Task: estimate the DFT-r2SCAN result for NaGeSi5 (#62).
Answer: volume 19.4 Å³/atom